Calculated properties

Cd$_2$AlIn$_3$O$_8$ [R-3m] by r2SCAN meta-GGA -> bulk modulus K 153 GPa
MnFe$_2$Ni$_3$ [P4/nmm] by MEAM (force field) -> bulk modulus K 175 GPa
Fe6IrPtAl8 [I4/mmm] by MACE-MPA-0 (machine-learned potential) -> bulk modulus K 172 GPa
Co$_3$Cu$_4$ [R3] by MACE-MPA-0 (machine-learned potential) -> bulk modulus K 151 GPa
Ni$_2$AgCu$_5$ [Pmm2] by EAM (force field) -> bulk modulus K 125 GPa
CuAlSeS [Cc] by DFT (PBEsol) -> bulk modulus K 81 GPa
Fe2CoB2 [P4/mbm] by DFT (PBEsol) -> bulk modulus K 270 GPa
Ga$_4$Al$_2$N$_3$AsP$_2$ [R3] by SevenNet-l3i5 (machine-learned potential) -> bulk modulus K 77 GPa
Mo$_2$CoNiSi$_2$ [R3m] by DFT (PBEsol) -> bulk modulus K 216 GPa
LuFeNO [P4/mmm] by PET-OMat-S (machine-learned potential) -> bulk modulus K 157 GPa
Sr3CaCu2Sb2 [P-4m2] by r2SCAN meta-GGA -> bulk modulus K 39 GPa
BaRh$_2$In [P6$_3$/mmc] by PET-OMat-S (machine-learned potential) -> bulk modulus K 58 GPa